First-principles data

Compound & Symmetry & System & Functional & Remark & Result \\
\hline
Mo₅Ge₃ (molybdenum germanide) & I4/mcm, #140 & r2SCAN lattice parameters and atomic positions & PBEsol + Boltzmann transport with a constant mean free path & the same calculation in r2SCAN missed its lab check & ordinary weak-field Hall coefficient at 295 K (negative if electron-like) (field along a) -5.83 ×10⁻¹⁰ m³/C; ordinary weak-field Hall coefficient at 295 K (negative if electron-like) (field along c) 2.12 ×10⁻¹⁰ m³/C; ordinary weak-field Hall coefficient at 295 K (negative if electron-like) (averaged over directions) -3.18 ×10⁻¹⁰ m³/C \\
bond scission of adsorbed CHC(O)CHCC(C)CC that gives CCC(C)CCHC(C)O* and H* on ruthenium (101̄1) & - & - & RPBE//rev-vdW-DF2 & not checked against measurements & reaction energy (each species adsorbed separately) -0.47 eV \\